Simulation summary

an isolated pair of neutral Se and Hg atoms, lowest electronic state found / scalar-relativistic r2SCAN / highest occupied orbital eigenvalue ε_H at 0.8 Å -3.29 eV / highest occupied orbital eigenvalue ε_H at 0.9 Å -5.43 eV / highest occupied orbital eigenvalue ε_H at 1 Å -7.05 eV / highest occupied orbital eigenvalue ε_H at 1.1 Å -6.73 eV / highest occupied orbital eigenvalue ε_H at 1.2 Å -6.49 eV / highest occupied orbital eigenvalue ε_H at 1.3 Å -6.31 eV